Simulation summary

Ca3Cd2Ge4 (C2/m) by WC → mean density of states in a window of roughly ±0.2 eV centred on EF 0.200 states/eV per atom